DD-PBE0 on HSE06 geometries gives the Ca(Al)-Ti(Al) complex in aluminum nitride AlN (charge -1, spin 1/2, about Cs symmetry, nucleus: Al with 4 N at 1.83 to 1.90 Å, 3.1 Å from the atom with the most spin, mean of 2 alike) (remark: the isotropic part lacks core polarization) an isotropic ²⁷Al hyperfine coupling a of 15.7 MHz and an axial ²⁷Al hyperfine coupling b (A∥ = a + 2b) of 0.89 MHz.